First-principles data

r2SCAN+rVV10 run on Fe on the Al site at the 180° domain boundary on the (11-20) plane in wurtzite AlN, armchair-type inversion boundary, defect charge 0, wall area per defect 107 Å² (remark: not checked against measurements) finished: binding energy of the defect to the domain wall, positive for attraction = 0.006 eV, absolute difference in defect energy between the two domains = 0.000 eV
r2SCAN-D4/SMD//B3LYP-D4 run on reaction of HF with Si(OH)3–OGe(OH)3 (model compound for oxidized SiGe) that cleaves the Si–O linkage in aqueous solution, 1 M etchant, 3 more waters treated explicitly, associative channel (remark: this method missed its lab check) finished: Gibbs free energy of association of the separated reactants into the reactant complex at 25 °C = 3.5 kJ mol⁻¹, G(TS1) − G(separated reactants) for Si–F bond formation with H transfer at 25 °C = 41.4 kJ mol⁻¹, ΔG for forming the first intermediate, an adduct, from the separate reactants at 25 °C = 21.1 kJ mol⁻¹, relative Gibbs energy of TS2 (hydrogen transfer, 25 °C, separated reactants as zero) = 20.4 kJ mol⁻¹, relative free energy at 25 °C of the adduct formed as the second intermediate, with the sum of the isolated reactants set to zero = 18.7 kJ mol⁻¹, Gibbs energy ΔG of the Si–O bond-breaking transition state TS3 at 25 °C referenced to infinitely separated reactants = 23.0 kJ mol⁻¹
scalar-relativistic ωB97M-V run on isolated He⁰–Ga⁰ atom pair, lowest-energy state found, with respect to the isolated atoms (remark: not checked against measurements) finished: pair interaction energy at an interatomic distance of 0.7 Å = 52.63 eV, pair interaction energy at an interatomic distance of 0.8 Å = 32.59 eV, pair interaction energy at an interatomic distance of 0.9 Å = 20.49 eV, pair interaction energy at an interatomic distance of 1 Å = 13.15 eV, pair interaction energy at an interatomic distance of 1.1 Å = 8.645 eV, pair interaction energy at an interatomic distance of 1.2 Å = 5.834 eV
transition-state theory on RPBE with PBEsol's prefactor run on lone Mo adatom at a square-microfaceted A step on Ru(0001) (remark: the same calculation in r2SCAN+rVV10 missed its lab check on barriers; the prefactor is assumed, and may be tenfold off) finished: interlayer mass-transport rate per path, exchange mechanism, downward, at 25 °C = 1.1e+06 s⁻¹, interlayer mass-transport rate per path, exchange mechanism, downward, at 100 °C = 2.2e+07 s⁻¹, interlayer mass-transport rate per path, exchange mechanism, downward, at 250 °C = 6.5e+08 s⁻¹, interlayer mass-transport rate per path, exchange mechanism, downward, at 400 °C = 4.3e+09 s⁻¹
rev-vdW-DF2 run on reaction Ti(N(CH3)2)3(Cp)* + H* → Ti(N(CH3)2)3* + CpH* on N/Ti-terminated TiN(100) (remark: this method puts whole depositions too far uphill) finished: reaction energy at infinite separation of the adsorbed species = -1.18 eV
ωB97M(2) with measured sublimation enthalpies and rev-vdW-DF2's formation energy of the solid run on reaction Ni(acac)2(g) + 2 SiH4(g) → NiSi2(s) + 3 C2H2(g) + 4 CO(g) + 8 H2(g), acac: acetylacetonate (remark: the same calculation in ωB97M-V missed its lab check) finished: reaction enthalpy at 298 K = 9.50 eV
transition-state theory on rev-vdW-DF2//r2SCAN+rVV10 run on clean Si(001) 2×1, reaction SiH2Br2(g) → SiH2Br* + Br* (dissociative adsorption; the two halves go to the two atoms of one dimer) at whichever two nearby dimer atoms give the lowest path (bare Si and bare Si), slab model with a 2.36 nm² lateral cell (remark: r2SCAN+rVV10 missed its lab check on barriers) finished: decadic logarithm of the rate per available site in 1/s, from the gas phase over the barrier, at 1 Torr and 400 °C = 3.6, decadic logarithm of the rate per available site in 1/s, from the gas phase over the barrier, at 1 Torr and 600 °C = 3.0, decadic logarithm of the rate per available site in 1/s, from the gas phase over the barrier, at 1 Torr and 800 °C = 2.6, decadic logarithm of the rate per available site in 1/s, from the gas phase over the barrier, at 1 Torr and 1000 °C = 2.4, log10(k/s⁻¹) from the adsorbed state at 400 °C = 11.7, log10(k/s⁻¹) from the adsorbed state at 600 °C = 11.7
r2SCAN+rVV10 run on hydroxylated monoclinic ZrO2 (-111) surface with 4.5 bridging OH/nm², after uptake of 6.0 HF/nm², periodic surface cell, 1.33 nm² in area (remark: a rebuilt layer, which a real surface needn't reach) finished: number of cleaved back bonds in the supercell = 7
DFT-LDA run on wurtzite Al0.67Sc0.33N co-doped with Ca (4.17% of cation sites) and Si (4.17% of cation sites), fully relaxed, single Al28Sc16Si2Ca2N48 SQS finished: static dielectric tensor component ε_11 = ε_22 at constant strain (3 ∥ c) = 10.08, static dielectric constant parallel to c at constant strain, ε_∥^S = 13.60
LAK on r2SCAN geometries run on non-crystalline In–Ga–Zn oxide with [In]:[Ga]:[Zn] = 4:2:3, Ga atom (bonded to 4 O; 3.97 Å from the defect) at interstitial H (charge -1; as H on metal; nearest metals Zn at 1.8 Å, In at 1.9 Å, Zn at 3.0 Å, Zn at 3.1 Å and In at 3.2 Å) (remark: such values missed their lab check; a learned potential made the glass; usually not the lowest form at this charge) finished: ⁷¹Ga quadrupolar coupling constant C_Q = 13.7 MHz
RPBE//rev-vdW-DF2 run on Ir(acac)(CO)2* on the Ir(111) surface, acac: acetylacetonate (remark: the same calculation in rev-vdW-DF2 missed its lab check on binding energies) finished: G_ads (harmonic), 10 Pa, 200 °C = 0.47 eV, G_ads (harmonic), 10 Pa, 300 °C = 0.77 eV, G_ads (harmonic), 10 Pa, 400 °C = 1.06 eV
PBEsol on r2SCAN geometries run on cubic RuAl (Pm-3m, cubic), substitutional Ru on the Al site at the [001](110) unstable stacking fault (remark: not checked against measurements; the reference site may not be converged; the straight path's top, though a path that relaxes sideways is lower) finished: E_seg at the site nearest the fault plane, negative for binding = 0.745 eV, segregation energy at the lowest-energy site near the fault (negative = bound) = 0.013 eV
HSE06 on r2SCAN geometries run on amorphous In-Ga-O with In:Ga = 2:1, O atom (bonded to 2 In and 1 Ga at 1.86 to 2.12 Å) (the higher in coupling of 2 such), undefected host, quenched structure no. 2 (remark: such values missed their lab check; a learned potential made the glass) finished: ¹⁷O quadrupolar coupling constant C_Q = 5.54 MHz
HISS run on monoclinic HfO2 (P2_1/c, monoclinic), substitutional Na on the Hf site, spin magnetic moments of 1 and 0 μB in charge states 0 and -1, respectively, metastable in charge state 0 (remark: the host also self-traps holes; such barriers missed their lab check, and real ones can be far lower) finished: Marcus barrier for valence-band hole capture by the -1 charge state = 0.00 eV
PBEsol ΔSCF on r2SCAN+rVV10 geometries run on bare α-Al2O3(0001), F atom (bonded to C, and to Al of the surface) of intact adsorbed CHF3, coverage 0.73 per nm² (remark: not checked against measurements) finished: E_B(F 1s) − E_B(F 1s, F bonded to C in CHF3 gas) = -0.50 eV
r2SCAN+rVV10 run on amorphous Si3N4 with surface densities of 4.3 NH2 and 4.3 NH per nm², reaction Mo(CO)6 → Mo(CO)5* + CO at a full inhibitor layer of trichloro(propyl)silane (bound by Si(nPr)Cl3 + H* → SiC3H7Cl2* + HCl; 2.6 per nm²), 1.16 nm² of surface per supercell (remark: one patch of a glass that a learned potential made; the slab has a lower form) finished: reacting Mo···N separation at the transition state = 2.85 Å, reacting Mo···C separation at the transition state = 3.01 Å
r2SCAN-D4//ωB97X-D3(BJ) run on the gas-phase ion-pair formation e⁻ + PhNMe2 → Ph⁺ + NMe2⁻ + e⁻, parent molecule: N,N-dimethylaniline (remark: not checked against measurements) finished: thermochemical onset at 0 K = 11.49 eV
B3LYP-D4/C-PCM run on first intermediate in the aqueous cleavage of the Si-O bond of Si(OSiH3)(OH)2-OSiH3 (a cluster model of SiO2) by water (helped by H2SO4), 3 further explicit waters, etchant at 1 mol/L, its parts already together, associative path; at this point: adduct finished: Si-O bond distance (bond to the leaving group) = 1.746 Å
transition-state theory on optB88-vdW//r2SCAN+rVV10 run on non-crystalline SiO2 with 4.1 surface OH groups per square nanometer, reaction [C5H9O2]* + MoCl5 → Cl* + [C5H9O2]MoCl4 at a full inhibitor layer of pivalic acid (bound by tBuCOOH + OH* → C5H9O2* + H2O; 2.8 per nm²), 1.45 nm² slab cell, gas phase at 10 Pa (remark: not checked against measurements; an unconfirmed saddle; one patch of a glass that a learned potential made; the slab has a lower form; with estimated vibrations) finished: Arrhenius E_a of the reaction from the adsorbed state at 400 °C = 1.05 eV, log10 of the rate constant from the adsorbed state in s⁻¹ at 400 °C = 5.3, lg(k_rev/s⁻¹), T = 400 °C = 5.9, decadic logarithm of the reaction probability per incident molecule at 400 °C = -4.4
r2SCAN meta-GGA run on InGaZnO4 (P2/m), Zn on Ga's site, with its cations ordered, net spin 1 μB at charge 0 and 0 μB at charge -1 (remark: from an extrapolated curve; such values missed their lab check) finished: relaxation energy in charge state 0, from the equilibrium geometry of charge state -1 = 0.37 eV, S_HR in charge state 0, from the geometry of charge state -1 = 7.7
PBE0-D3(BJ) run on the gas-phase reaction TaI5 + SiH4 → TaHI4 + SiH3I finished: absolute wavenumber of the transition state's imaginary normal mode = 241 1/cm, interatomic distance between silicon and hydrogen in the transition state, for the bond that breaks = 1.719 Å, interatomic distance between tantalum and iodine in the transition state, for the bond that breaks = 2.939 Å, transition-state Ta-H bond length (bond being formed) = 1.824 Å, transition-state I-Si bond length (bond being formed) = 2.740 Å
r2SCAN+rVV10 run on clean copper (111) surface, (diisopropylamino)silane adsorbed on a full inhibitor layer of butanethiol (bound by BuSH → C4H9S* + ½ H2; 6.1 per nm²), less one molecule per cell,, 1.48 nm² of surface per supercell (remark: not checked against measurements) finished: ΔE_ads for the molecularly adsorbed state (negative = stable) = -0.54 eV
ωB97M-V//ωB97X-D3(BJ) run on the gas-phase abstraction TiF4 + SiH3 → TiF3 + SiH3F finished: Eckart tunneling correction factor for the highest transition state at 100 °C = 1, Eckart tunneling correction factor for the highest transition state at 200 °C = 1, Eckart tunneling correction factor for the highest transition state at 300 °C = 1, Eckart tunneling correction factor for the highest transition state at 400 °C = 1
PBE0-D3(BJ) run on gas-phase reaction SiMe3(OSiH3) → SiMe3 + OSiH3 finished: interatomic distance from silicon to the oxygen atom of the leaving ligand in the reactant = 1.653 Å, total Wiberg-Mayer bond order to the leaving ligand = 0.76, relaxed force constant (1/compliance constant) of the scissile bond = 424 N/m, q_Bader(LG), reactant (LG = leaving group) = -0.85 e, electronic dissociation energy to unrelaxed fragments = 558 kJ mol⁻¹
ωB97M-V//ωB97X-D3(BJ) run on fragmentation of gaseous Co(SiH3)(CO)3 into Co(CO)3 and SiH3⁻ upon electron capture (remark: not checked against measurements; the double hybrid and the other functionals disagree) finished: thermochemical onset at 0 K = 0.54 eV
r2SCAN meta-GGA run on tetragonal Ru2Al3 (I4/mmm, tetragonal), substitutional W on the Al site, Al 4e site finished: ΔV_rel, 245-site supercell = 4.4 Å3, d_min(defect–Ru) = 2.51 Å, Bader net charge of the tungsten atom forming the defect = 0.36 e
r2SCAN meta-GGA run on L21 Ni2ZnGe finished: a = 5.7356 Å
HSE06 on r2SCAN+rVV10 geometries run on slab model of the monoclinic Hf0.5Zr0.5O2 (101) surface (P21/c, free-standing, 3 cation layers), alternating Hf and Zr planes, bare surfaces (remark: not checked against measurements; the film left that phase as it relaxed, and what it became depends on the search; the k-mesh can miss a band edge) finished: ionization potential (IP) at the face with the higher vacuum level = 8.93 eV, ionisation potential referenced to the lower of the two faces' vacuum levels = 8.87 eV, electron affinity (E_vac − E_C), higher-E_vac face = 3.37 eV, depth of the conduction band minimum below the lower of the two surface vacuum levels = 3.32 eV, calculated energy band gap (counting any surface states) = 5.6 eV
LAK + Boltzmann transport with a constant relaxation time run on K2Mg5Sn3 (I4/mmm), r2SCAN structure (remark: the same calculation in r2SCAN missed its lab check on Hall coefficients for a constant mean free path; a component's sign depends on the scattering that is assumed; so anisotropic that a polycrystal's value can lie far from the mean) finished: ordinary Hall coefficient R_0 at 295 K in a weak field parallel to a (negative for electron-like carriers) = -7.51 ×10⁻¹⁰ m³/C, normal Hall coefficient at 295 K in a weak magnetic field parallel to c (negative for n-type conduction) = 30.7 ×10⁻¹⁰ m³/C, low-field ordinary Hall constant at 295 K, averaged over field directions (positive if hole-like) = 5.24 ×10⁻¹⁰ m³/C
PBE0-D3(BJ) on r2SCAN+rVV10 geometries run on amorphous AlN, reaction Al-N + H2O → Al-OH + H-N of one molecule with one Al-N bond, at one 2.04 Å bond picked for a low transition state, with the attacked Al bonded to 4 N, and the leaving N to 4 Al at angles of 87°, 114° and 116° to the bond (remark: not checked against measurements; a learned potential made the glass; the search is unsure in glasses with a metal) finished: reactant complex energy with respect to the isolated molecule and the empty glass = -0.03 eV
r2SCAN meta-GGA run on chlorine incorporated in place of oxygen in an amorphous In-Ga-O network (In-to-Ga ratio of 1 to 2), O site originally coordinated by two Ga (1.84, 1.88 Å) and one In (2.17 Å), Fermi level at the CBM, referenced to ½Cl2 and ½O2 (remark: a learned potential made the glass; not checked against measurements; one site in one model; in a larger cell the conduction band may take its electrons; includes a lasting rearrangement of the glass) finished: energy of formation for charge state -1 = 3.86 eV
HSE06 on r2SCAN geometries run on Ga-site-doped GaAs (F-43m) with 6.9×10²⁰ Zn atoms per cm³ (3.12% of that sublattice), periodic neutral impurities, r2SCAN lattice of the undoped host, spin-orbit coupling neglected (remark: not checked against measurements) finished: ratio of free-hole concentration to dopant concentration = 1, calculated band gap E_g of the undoped host = 1.304 eV